First-principles data

We ran DLPNO-CCSD(T)/CBS//B3LYP-D4 plus ωB97M-V/SMD solvation on the wet-etch reaction in which aqueous F⁻ breaks the Si-Si bond of silicon modeled as a Si(SiH<sub>3</sub>)(OH)<sub>2</sub>-SiH<sub>3</sub> cluster (with 1 more explicit water and 1 M etchant, adduct-forming associative path) (remark: this method missed its lab check; with so few waters the barrier may be far off) and found that its Gibbs energy of activation at 25 °C taken as the largest increase from the reactants or any preceding minimum is 21.6 kJ/mol and its log10 of the pseudo-first-order Eyring rate constant per bond in s⁻¹ at 25 °C and 1 mol/L etchant is 9.0.
When HF-induced splitting of AlCl2(H2O)-NHAl(OH)2(H2O) (AlN model cluster) at its Al–N bond with H3O⁺ as co-reactant under aqueous conditions (3 additional explicit water molecules, 1 M preassociated etchant, incoming ligand binds to the metal first) is calculated with ωB97M-V/C-PCM//B3LYP-D4 (remark: this method missed its lab check; the metal has fewer neighbors than in many solids, so may react far more easily than its film; the metal may hold too few waters; ωB97M-V's barriers on metals are below measured ones; forms with a further bridge, which can be much lower, were left out), the Gibbs energy of activation at 25 °C taken as the largest increase from the reactants or any preceding minimum is 57.1 kJ/mol and the common logarithm of the transition-state theory (TST) rate per bond per second with 1 molar pre-associated etchant at 25 °C is 2.8.
We ran LC-ωPBE-D3(BJ)/SMD//B3LYP-D4 on the aqueous cleavage of the Si-N bond of Si(NH2)2(OH)-NH2 (a cluster model of silicon nitride) by two HF (3 further explicit waters, etchant at 1 mol/L, its parts already together, a second alternative to the lowest path found, associative path) (remark: this method missed its lab check; ωB97M-V's Si-N barriers are far below those from measured etch rates) and found that its Gibbs energy of activation at 25 °C taken as the largest increase from the reactants or any preceding minimum is 51.9 kJ/mol.
We ran ωB97M-V/C-PCM//B3LYP-D4 on acid hydrolysis of the In–As bond in the InAs cluster model In(OH)<sub>2</sub>(H<sub>2</sub>O)-AsH<sub>2</sub> by aqueous H<sub>3</sub>O⁺ (no explicit water beyond the model, etchant concentration 1 mol·L⁻¹, hydrolysis mechanism) (remark: this method missed its lab check; the metal has fewer neighbors than in many solids, so may react far more easily than its film; the metal may hold too few waters; with so few waters the barrier may be far off; ωB97M-V's barriers on metals are below measured ones) and found that its Gibbs energy of activation at 25 °C taken as the largest increase from the reactants or any preceding minimum is 144.5 kJ/mol and its log10 of the pseudo-first-order Eyring rate constant per bond in s⁻¹ at 25 °C and 1 mol/L etchant is -12.5.
We ran PBE0-D3(BJ)/SMD//B3LYP-D4 on HF-induced splitting of Si(OH)F<sub>2</sub>-OSiH<sub>3</sub> (SiO<sub>2</sub> model cluster) at its Si–O bond under aqueous conditions (2 added explicit waters, c(etchant) = 1 mol/L, along the associative path) (remark: this method missed its lab check) and found that its Gibbs energy of activation at 25 °C taken as the largest increase from the reactants or any preceding minimum is 38.8 kJ/mol and its log10 of the pseudo-first-order Eyring rate constant per bond in s⁻¹ at 25 °C and 1 mol/L etchant is 6.0.
When the aqueous oxidation of the Si-Si bond of Si(SiH3)(OH)2-SiH3 (a cluster model of silicon) by H2O2 (no further explicit waters, etchant at 1 mol/L, one-step oxidation) is calculated with ωB97M-V/C-PCM//B3LYP-D4 (remark: this method missed its lab check; probably too high, as this functional overestimates saddles with a long O-O bond), the Gibbs energy of activation at 25 °C taken as the largest increase from the reactants or any preceding minimum is 136.3 kJ/mol and the log10 of the pseudo-first-order Eyring rate constant per bond in s⁻¹ at 25 °C and 1 mol/L etchant is -11.1.
We ran LC-ωPBE-D3(BJ)/SMD//B3LYP-D4 on OH⁻-mediated Si–Ge bond scission in the SiGe model cluster Si(GeH<sub>3</sub>)(OH)<sub>2</sub>-GeH<sub>3</sub> in water (2 added explicit waters, c(etchant) = 1 mol/L, along the associative path) (remark: this method missed its lab check; ωB97M-V's barriers for Ge and SiGe are far above those from measured etch rates) and found that its Gibbs energy of activation at 25 °C taken as the largest increase from the reactants or any preceding minimum is 53.5 kJ/mol and its log10 of the pseudo-first-order Eyring rate constant per bond in s⁻¹ at 25 °C and 1 mol/L etchant is 3.4.
When the SiF<sub>3</sub>-N(SiH<sub>3</sub>)<sub>2</sub> + HF reaction in water (Si–N bond breaking, silicon nitride cluster model) (no additional explicit H2O molecules, 1 mol/L etchant, associative route) is calculated with LC-ωPBE-D3(BJ)/SMD//B3LYP-D4 (remark: this method missed its lab check; ωB97M-V's Si-N barriers are far below those from measured etch rates), the Gibbs energy of activation at 25 °C taken as the largest increase from the reactants or any preceding minimum is 94.1 kJ/mol and the log10 of the pseudo-first-order Eyring rate constant per bond in s⁻¹ at 25 °C and 1 mol/L etchant is -3.7.
We ran r²SCAN-D4/SMD//B3LYP-D4 on the aqueous cleavage of the Si-N bond of Si(OH)3-NHSi(NH2)3 (a cluster model of silicon nitride) by OH⁻ (3 further explicit waters, etchant at 1 mol/L, associative path) (remark: this method missed its lab check; ωB97M-V's Si-N barriers are far below those from measured etch rates) and found that its Gibbs energy of activation at 25 °C taken as the largest increase from the reactants or any preceding minimum is 48.7 kJ/mol and its log10 of the pseudo-first-order Eyring rate constant per bond in s⁻¹ at 25 °C and 1 mol/L etchant is 4.3.
We ran PBE0-D3(BJ)/SMD//B3LYP-D4 on In–As bond oxidation in In(OH)<sub>2</sub>(H<sub>2</sub>O)-AsH<sub>2</sub> (InAs cluster model) by aqueous H<sub>2</sub>O<sub>2</sub> (extra explicit H2O: 2, etchant: 1 mol/L, reaction type: multistep oxidation) (remark: this method missed its lab check; the metal has fewer neighbors than in many solids, so may react far more easily than its film; the metal may hold too few waters; ωB97M-V's barriers on metals are below measured ones) and found that its Gibbs energy of activation at 25 °C taken as the largest increase from the reactants or any preceding minimum is 120.4 kJ/mol and its log10 of the pseudo-first-order Eyring rate constant per bond in s⁻¹ at 25 °C and 1 mol/L etchant is -8.3.
We ran ωB97M-V/SMD//B3LYP-D4 on the aqueous cleavage of the Si-Si bond of SiF-Si at a corner of a ten-atom cage cut from silicon and capped with H, as on a (111) face (a cluster model of silicon) by water (helped by NH3) (3 added explicit waters, c(etchant) = 1 mol/L, along the associative path) (remark: this method missed its lab check) and found that its Gibbs energy of activation at 25 °C taken as the largest increase from the reactants or any preceding minimum is 49.8 kJ/mol, its log10 of the pseudo-first-order Eyring rate constant per bond in s⁻¹ at 25 °C and 1 mol/L etchant is 4.1 and its log10 k<sub>Eyring</sub> (second order, per bond, k in L mol⁻¹ s⁻¹, dilute limit, 25 °C) is 4.1.
We ran r²SCAN-D4/SMD//B3LYP-D4 on the cleavage of the Si–N bond in the cluster model Si(SiH<sub>3</sub>)<sub>3</sub>–NHSiH<sub>3</sub> of silicon-rich nitride by the anion OH⁻ in water (3 added explicit waters, c(etchant) = 1 mol/L, along the associative path) (remark: this method missed its lab check; ωB97M-V's Si-N barriers are far below those from measured etch rates) and found that its Gibbs energy of activation at 25 °C taken as the largest increase from the reactants or any preceding minimum is 57.0 kJ/mol and its log10 of the pseudo-first-order Eyring rate constant per bond in s⁻¹ at 25 °C and 1 mol/L etchant is 2.8.